DFT results

| compound | system | method | remark | E_seg relative to a substitutional site in bulk Mo (negative if bound) [eV] |
|---|---|---|---|---|
| Mg at the bcc Mo Σ13 (510)[001] symmetric tilt boundary | on a Mo site at a distance of 2.2 Å from the grain boundary plane, 1 solute atom per 0.76 nm² of boundary | DFT-r2SCAN | this method missed its lab check | -0.20 |